Calculated properties

an extra Ar atom in amorphous Ta36Si14N50, in one cell, at the most stable site, with nearby atoms N 2.69, Ta 2.72, Ta 2.75, N 2.78, N 2.88, N 2.88, Ta 3.11, Ta 3.38 Å away by r²SCAN (remark: a most stable site has a host atom moved to another place, and a lower one may have been missed; a learned potential made the glass) → vibrational frequency of Ar in the fixed host (lowest of three modes) 129 cm⁻¹, vibrational frequency of Ar in the fixed host (middle of three modes) 189 cm⁻¹, vibrational frequency of Ar in the fixed host (highest of three modes) 258 cm⁻¹